Computed values

compound	symmetry	system	functional	electron work function [eV]
Nb$_3$Ru	-	(010)-oriented film, approx. thickness: 9 Å, orientation: {110} (parent cubic basis), substitution: Mo for outermost Nb	HSE06 hybrid DFT	4.5
(100) BaCuSn surface	P4/nmm, #129	film thickness 9.4 Å	r2SCAN meta-GGA	2.8